- KNpVO6 (space group C2): r2SCAN meta-GGA electron effective mass m* 6.00 m₀
- Ca2ZrTiAs4 (space group P2/m): r2SCAN meta-GGA average imaginary part of the interband relative permittivity (800–2500 nm) 16
- BiCu2Se3 (space group Cc): r2SCAN+rVV10 mean net atomic charge of Bi from Bader analysis 1.01 e, mean net atomic charge of Cu from Bader analysis 0.45 e, mean net atomic charge of Se from Bader analysis -0.64 e
- Li2PuF8 (space group C2/m): r2SCAN meta-GGA magnetization M 0.18 μB per atom
- cesium hexachlorotungstate(V) (CsWCl6) (space group R-3): r2SCAN+U+rVV10 m_e* (DOS) 16 m₀, conduction band effective density of states N_c at 300 K 1.6e+21 per cm³, splitting between the lowest CB and the next like-spin CB 0.00 eV, hole eff. mass 41 m₀, density of states effective mass of holes 18 m₀, effective density of states in the valence band at 300 K 1.9e+21 per cm³
- ThPaSbN2 (space group I4mm): r2SCAN meta-GGA mean Bader basin volume V_Bader of Th 20.4 Å³, mean Bader basin volume V_Bader of Pa 18.9 Å³, mean Bader basin volume V_Bader of Sb 36.6 Å³, mean Bader basin volume V_Bader of N 12.7 Å³
- Na2B29 (space group Imm2): r2SCAN meta-GGA interband contribution to ε_2 at 3 eV 4.3, interband contribution to ε_2 at 5 eV 6.1
- Mg3MnI8 (space group R-3m): r2SCAN+U+rVV10 in-plane electron effective mass m*_ab 0.83 m₀, effective electron mass in the c direction 3.6 m₀